| Crystal | System | Functional | Remark | Result |
|---|---|---|---|---|
| S_Ru in RuAl(100) (Al-terminated, site depth 4.3 Å) | - | rev-vdW-DF2 | this method missed its lab check on pure metals | E_sub (S from H2S(g) − H2(g), Ru to Ru(s)) 1.30 eV |
| Ge on Ru's site in amorphous Ru50Ta50 | mean over sites | RPBE on r2SCAN geometries | not checked against measurements; a learned potential made the glass; only 2 sites gave a value | substitutional formation energy referenced to bulk Ge and bulk Ru -0.27 eV |
| Al3Sc(111) slab with one Ru atom substituted at the Al site 4.9 Å below its Al/Sc-terminated surface | - | BEEF-vdW on rescaled rev-vdW-DF2 geometries | the same calculation in rev-vdW-DF2 missed its lab check on pure metals | substitutional formation energy E_form (Ru supplied by solid ruthenium, Al removed to solid aluminum) -0.18 eV |
| IrAl(110) slab with one Ti atom substituted at the Al site 2.2 Å below its Al/Ir-terminated surface | - | rev-vdW-DF2 | this method missed its lab check on pure metals | substitutional formation energy E_form (Ti supplied by solid titanium, Al removed to solid aluminum) -0.32 eV; energy of segregation from the corresponding site 4.4 Å deep to this site (negative if favorable) -0.28 eV |
| Cl in place of one Ir atom 2.2 Å below the stepped Ir(211) surface | Cl relaxes off the site | rev-vdW-DF2 | this method missed its lab check on pure metals; metastable, as the impurity lies over 1 eV lower away from the site | Cl-for-Ir substitutional energy with μ(Cl) = E(HCl, gas) − ½E(H2, gas) and μ(Ir) = E(solid Ir) per atom 4.37 eV; energy of segregation from the corresponding site 4.6 Å deep to this site (negative if favorable) -0.44 eV |
| C_Ni in δ-Ni2Si(100) (Ni-terminated, 3.8 Å below the surface) | indexed with b < a < c, C off-site after relaxation | rev-vdW-DF2 | this method missed its lab check on pure metals; the clean slab may be magnetic | E_sub (C vs. CH4(g) − 2 H2(g), Ni vs. FM solid Ni) 3.91 eV |
| single N impurity on a subsurface Co site 4.0 Å deep in ferromagnetic Co(0001) | relaxed N position: off-site | BEEF-vdW on rescaled rev-vdW-DF2 geometries | the same calculation in rev-vdW-DF2 missed its lab check on pure metals | N-for-Co substitutional energy with μ(N) = E(NH3, gas) − (3/2)E(H2, gas) and μ(Co) = E(FM bulk Co) per atom 3.01 eV |
| Si in place of one Ti atom 1.3 Å below the Si-terminated C49-TiSi2(021) surface | axes a < c < b, Si relaxes off the site | RPBE on rescaled rev-vdW-DF2 geometries | the same calculation in rev-vdW-DF2 missed its lab check on pure metals; the real surface would probably be partly covered by its own adatoms | substitutional formation energy E_form (Si supplied by solid silicon, Ti removed to solid titanium) 2.84 eV |
| NiAl(110) slab with one Ti atom substituted at the Al site 2.1 Å below its Al/Ni-terminated surface | - | rev-vdW-DF2 | this method missed its lab check on pure metals | substitutional formation energy E_form (Ti supplied by solid titanium, Al removed to solid aluminum) 0.19 eV; energy of segregation from the corresponding site 4.2 Å deep to this site (negative if favorable) -0.22 eV |
| Sb_Ti in Al3Ti(110) (Al-terminated, site depth 4.0 Å) | relaxed Sb position: off-site | RPBE on rescaled rev-vdW-DF2 geometries | the same calculation in rev-vdW-DF2 missed its lab check on pure metals | energy change on replacing one titanium atom with antimony drawn from gaseous SbH3 less 3/2 H2, the removed atom going to solid titanium 1.34 eV |
| Zn_Ir in IrSi(011) (Si-terminated, site depth 0.6 Å) | indexed with b < a < c | RPBE on rescaled rev-vdW-DF2 geometries | the same calculation in rev-vdW-DF2 missed its lab check on pure metals | substitutional formation energy E_form (Zn supplied by solid zinc, Ir removed to solid iridium) 0.80 eV |
| Al-terminated γ-TiAl(110) with one Ti atom replaced by In at a depth of 4.2 Å | (hkl) based on the 4-atom cell | RPBE on rescaled rev-vdW-DF2 geometries | the same calculation in rev-vdW-DF2 missed its lab check on pure metals | energy change on replacing one titanium atom with indium drawn from gaseous InH3 less 3/2 H2, the removed atom going to solid titanium -0.71 eV |
| stepped Rh(211) with one Rh atom at a depth of 0.7 Å replaced by Ge | - | r2SCAN+rVV10 on rescaled rev-vdW-DF2 geometries | the same calculation in rev-vdW-DF2 missed its lab check on pure metals; the slab may have a lower magnetic state | substitutional formation energy E_form (Ge supplied by solid germanium, Rh removed to solid rhodium) -1.92 eV; energy of segregation from the corresponding site 4.5 Å deep to this site (negative if favorable) -1.27 eV |
| B in place of one N atom 4.8 Å below the N-terminated ε-TaN(10-11) surface | - | r2SCAN+rVV10 on rescaled rev-vdW-DF2 geometries | the same calculation in rev-vdW-DF2 missed its lab check on pure metals | substitution energy (B taken from gaseous BH3 minus 3/2 H2, N returned to gaseous NH3 minus 3/2 H2) 1.05 eV |
| Br in place of one W atom 3.1 Å below the W(100) surface | - | RPBE on rescaled rev-vdW-DF2 geometries | the same calculation in rev-vdW-DF2 missed its lab check on pure metals | Br-for-W substitutional energy with μ(Br) = E(HBr, gas) − ½E(H2, gas) and μ(W) = E(solid W) per atom 5.41 eV |
| Mo-for-Ti substitution in amorphous Ti35Al15N50 | mean across local environments, one per site | RPBE on r2SCAN geometries | not checked against measurements; a learned potential made the glass | substitutional formation energy referenced to bulk Mo and bulk Ti 2.30 eV |
| S in place of one W atom 3.1 Å below the Si-terminated tetragonal WSi2(112) surface | S relaxes off the site | r2SCAN+rVV10 on rescaled rev-vdW-DF2 geometries | the same calculation in rev-vdW-DF2 missed its lab check on pure metals | E_sub (S from H2S(g) − H2(g), W to W(s)) 3.79 eV; energy of segregation from the corresponding site 5.1 Å deep to this site (negative if favorable) -0.95 eV |
| Ag in place of one Si atom in the top plane of the Si-terminated MnP-type RhSi(011) surface | indexed with b < a < c | RPBE on rescaled rev-vdW-DF2 geometries | the same calculation in rev-vdW-DF2 missed its lab check on pure metals | substitutional formation energy E_form (Ag supplied by solid silver, Si removed to solid silicon) 1.55 eV; energy of segregation from the corresponding site 4.2 Å deep to this site (negative if favorable) -1.88 eV |
| Ru(0001) slab with a single Ag-for-Ru substitution at 4.2 Å depth | - | r2SCAN+rVV10 on rescaled rev-vdW-DF2 geometries | the same calculation in rev-vdW-DF2 missed its lab check on pure metals | substitutional formation energy E_form (Ag supplied by solid silver, Ru removed to solid ruthenium) 1.75 eV |
| Sn substituting for one Si atom in the outermost atomic layer of Si-terminated TaSi2(10-12) | - | RPBE on rescaled rev-vdW-DF2 geometries | the same calculation in rev-vdW-DF2 missed its lab check on pure metals | substitution energy E_sub (Sn from solid α-Sn, Si to solid Si) -0.02 eV; energy of segregation from the corresponding site 4.2 Å deep to this site (negative if favorable) -1.83 eV |
| Ru-for-Ta substitution in amorphous Ru37Ta37N26 | mean across local environments, one per site | RPBE on r2SCAN geometries | not checked against measurements; a learned potential made the glass; only 2 sites gave a value | substitutional formation energy referenced to bulk Ru and bulk Ta 2.17 eV |
| Ti(0001) slab with a single O-for-Ti substitution at 2.2 Å depth | relaxed O position: off-site | r2SCAN+rVV10 on rescaled rev-vdW-DF2 geometries | the same calculation in rev-vdW-DF2 missed its lab check on pure metals; magnetic, but relaxed without spin; a whole plane shifted sideways, so it may depend on the slab's size; metastable, as a structure with a displaced host atom lies over 1 eV lower | E_sub (O from H2O(g) − H2(g), Ti to Ti(s)) -1.33 eV; energy of segregation from the corresponding site 4.5 Å deep to this site (negative if favorable) 0.08 eV |
| one Ru atom filling a single Si vacancy 4.9 Å beneath the Ni/Si-terminated (111) facet of NiSi | indexed with b < a < c | rev-vdW-DF2 | this method missed its lab check on pure metals | substitutional formation energy E_form (Ru supplied by solid ruthenium, Si removed to solid silicon) 2.47 eV |
| Ta(110) slab with a single S-for-Ta substitution at 4.6 Å depth | - | r2SCAN+rVV10 on rescaled rev-vdW-DF2 geometries | the same calculation in rev-vdW-DF2 missed its lab check on pure metals | E_sub (S from H2S(g) − H2(g), Ta to Ta(s)) 0.18 eV |
| single Cu impurity on a subsurface Ni site 1.7 Å deep in ferromagnetic Ni(100) | - | BEEF-vdW on rescaled rev-vdW-DF2 geometries | the same calculation in rev-vdW-DF2 missed its lab check on pure metals | incorporation energy of Cu in place of Ni with respect to crystalline Cu and ferromagnetic crystalline Ni 0.20 eV; energy of segregation from the corresponding site 5.2 Å deep to this site (negative if favorable) 0.06 eV |
| one Sb dopant at a first-layer Cu lattice site of the Cu(110) slab | - | BEEF-vdW on rescaled rev-vdW-DF2 geometries | the same calculation in rev-vdW-DF2 missed its lab check on pure metals | energy change on replacing one copper atom with antimony drawn from gaseous SbH3 less 3/2 H2, the removed atom going to solid copper -2.40 eV; energy of segregation from the corresponding site 3.7 Å deep to this site (negative if favorable) -1.68 eV |
| Mo-for-W substitution in amorphous Ni55W45 | mean across local environments, one per site | DFT (r2SCAN) | not checked against measurements; a learned potential made the glass; only 1 site gave a value | substitutional formation energy referenced to bulk Mo and bulk W -0.10 eV |
| substitutional Ge on one Si site 5.1 Å below the Si-terminated PtSi(011) surface | indexed with b < a < c | rev-vdW-DF2 | this method missed its lab check on pure metals | substitutional formation energy E_form (Ge supplied by solid germanium, Si removed to solid silicon) 0.47 eV |
| C in place of one Sc atom 2.6 Å below the Sc-terminated ScSi(010) surface | axes c < a < b, C relaxes off the site | rev-vdW-DF2 | this method missed its lab check on pure metals; run without spin, though it may be magnetic; metastable, as the impurity lies lower away from the site | ΔE for host + CH4(g) → host with C in place of one Sc + 2 H2(g) + Sc(s) 5.61 eV |
| Sn substituting for one Si atom in the outermost atomic layer of Si-terminated NbSi2(10-12) | - | BEEF-vdW on rescaled rev-vdW-DF2 geometries | the same calculation in rev-vdW-DF2 missed its lab check on pure metals | substitution energy E_sub (Sn from solid α-Sn, Si to solid Si) -0.08 eV; energy of segregation from the corresponding site 4.1 Å deep to this site (negative if favorable) -1.73 eV |
| Sn in place of one Cu atom 3.5 Å below the Al-terminated θ-CuAl2(001) surface | - | RPBE on rescaled rev-vdW-DF2 geometries | the same calculation in rev-vdW-DF2 missed its lab check on pure metals | substitution energy E_sub (Sn from solid α-Sn, Cu to solid Cu) 2.03 eV |
| substitutional P on one Al site 4.0 Å below the Al-terminated Al3Ta(110) surface | - | rev-vdW-DF2 | this method missed its lab check on pure metals | energy change on replacing one aluminum atom with phosphorus drawn from gaseous PH3 less 3/2 H2, the removed atom going to solid aluminum 0.11 eV |